Calculated properties

Q: What does HSE06 hybrid DFT give for B_Si near the interface of HfO2/SiO2 on Si0.75Ge0.25(001) strained to Si (0.0 Å beneath interface 1 in Si0.75Ge0.25, upper (001) Si0.75Ge0.25–SiO2 interface) (remark: one site in one model; shallow levels aren't counted)?
A: The lowest-energy charge state with the Fermi level at the Si0.75Ge0.25 valence band edge is 0.00 e and the q (E_F at Si0.75Ge0.25 CBM) is -1 e.